Simulation summary

Br on O's site in bixbyite In2O3 (space group Ia-3) (net spin 0 μB at charge +3 and 1 μB at charge +2) was studied in r2SCAN (remark: one charge would lose its carrier to a band; the host itself traps this carrier about as well; this method missed its lab check), where its (+3/+2) thermodynamic transition level above the valence band edge equals -0.56 eV and its (+3/+2) thermodynamic transition level below the conduction band edge equals 2.22 eV.
Al-site Mg complexed with Al-site Y (Mg_{Al}–Y_{Al}) in wurtzite aluminum nitride (lowest-energy configuration for each charge state) was studied in r2SCAN (remark: not checked against measurements), where its acceptor ionization energy (0/-1) equals 0.56 eV, its pressure coefficient of the (0/-1) charge transition level with respect to the valence band edge equals 5 meV/GPa and its shift per unit pressure of the (0/-1) trap depth measured from the conduction band edge, EC − ET equals 37 meV/GPa.